Calculated properties

crystal	symmetry	case	method	remark	E$_{form}$ [eV]
Sc$_{2}$SeS	No. 194	neutral Se monovacancy (VSe), vs. pure elements, 32 atoms/cell	LDA	doubtful: it includes the strain energy of another functional's geometry	4.59
CaNb$_{3}$O$_{8}$	No. 8	neutral interstitial Nb (Nb$_{\mathrm{i}}$), vs. pure elements, 36 atoms/cell	r2SCAN	-	1.65
BaAg$_{6}$P$_{2}$	No. 123	neutral P monovacancy (VP), vs. pure elements, 36 atoms/cell	HSE06	doubtful: it includes the strain energy of another functional's geometry	0.58
K$_{2}$Li$_{3}$Br$_{5}$	No. 12	neutral F interstitial defect (F$_{\mathrm{i}}$), vs. pure elements, 30 atoms/cell	vdW-DF	doubtful: it includes the strain energy of another functional's geometry	-1.69
Au$_{2}$AgAl	No. 123	neutral Ag monovacancy (VAg), vs. pure elements, 32 atoms/cell	PBEsol	-	0.82
KSb$_{4}$F$_{13}$	No. 82	neutral Sb monovacancy (VSb), vs. pure elements, 36 atoms/cell	SevenNet-l3i5+D3(BJ) (machine-learned potential)	-	4.62
SrCuMnSe$_{3}$	No. 11	neutral Mn on the Cu site (MnCu), vs. pure elements, 24 atoms/cell	PET-OMat-S (machine-learned potential)	-	-0.22
Pt4GaSi	P4/mmm	neutral Si vacancy, 24-atom cell, from the pure elements	r2SCAN+SOC	doubtful: it includes the strain energy of another functional's geometry	3.60
In$_{2}$Ga$_{3}$P$_{5}$	No. 119	neutral Ga monovacancy (VGa) (site 2 of 2), vs. pure elements, 30 atoms/cell	LDA	doubtful: it includes the strain energy of another functional's geometry	4.65
Na$_{2}$MnSnSe$_{4}$	No. 81	neutral Cu interstitial defect (Cu$_{\mathrm{i}}$), vs. pure elements, 32 atoms/cell	r2SCAN+rVV10	doubtful: it includes the strain energy of another functional's geometry	1.16
MgZnO2	C222	neutral O vacancy (site 1 of 2), 24-atom cell, from the pure elements	r2SCAN	-	5.17
Ti$_{2}$SiAs$_{3}$	No. 115	neutral As monovacancy (VAs) (8-fold site), vs. pure elements, 48 atoms/cell	PBEsol	-	1.60
Fe6Al2B	P-62m	neutral Fe-on-Al antisite, 27-atom cell, from the pure elements	HSE06	doubtful: it includes the strain energy of another functional's geometry	0.74
Ti$_{2}$Pt$_{2}$S$_{3}$Se$_{5}$	No. 6	neutral S monovacancy (VS) (site 2 of 3), vs. pure elements, 24 atoms/cell	r2SCAN+D3(BJ)-ATM+SOC	doubtful: it includes the strain energy of another functional's geometry	2.18
Mn$_{6}$GeSi	No. 123	neutral Ge on the Mn site (GeMn) (next to 8 Mn and 4 Si), vs. pure elements, 32 atoms/cell	r2SCAN+rVV10	-	-0.23
KV3Sb5	P6/mmm	neutral Sb vacancy (6-fold site), 27-atom cell, from the pure elements	optB88-vdW	doubtful: it includes the strain energy of another functional's geometry	3.00
AcFBrI	-	neutral Ac monovacancy (VAc) in a sheet, vs. pure elements, 36 atoms/cell	PBEsol	-	9.87
Pt$_{2}$GeSi	No. 26	neutral Si monovacancy (VSi) (site 1 of 2), vs. pure elements, 32 atoms/cell	r2SCAN	-	1.03
Hf$_{4}$InTe$_{8}$	No. 166	neutral Hf monovacancy (VHf) (site 1 of 2), vs. pure elements, 26 atoms/cell	r2SCAN	doubtful	2.35
Y4Ir4Ga	C2/m	neutral Ir interstitial, 27-atom cell, from the pure elements	optB88-vdW	doubtful: it includes the strain energy of another functional's geometry	1.52
Ag$_{2}$Cu$_{5}$Al$_{5}$	No. 156	neutral Ag monovacancy (VAg) (next to 9 Ag and 3 Al), vs. pure elements, 48 atoms/cell	LDA	doubtful: it includes the strain energy of another functional's geometry	0.64
InAl$_{3}$P$_{2}$As$_{2}$	No. 38	neutral Al monovacancy (VAl) (site 1 of 2), vs. pure elements, 32 atoms/cell	PBEsol	doubtful	3.31
Fr2LiInCl6	Fm-3m	neutral Fr vacancy, 30-atom cell, from the pure elements	HSE06	doubtful: it includes the strain energy of another functional's geometry	6.29
La$_{5}$As$_{4}$Bi	No. 139	neutral La monovacancy (VLa) (next to 5 As and 1 Bi), vs. pure elements, 30 atoms/cell	r2SCAN	-	6.08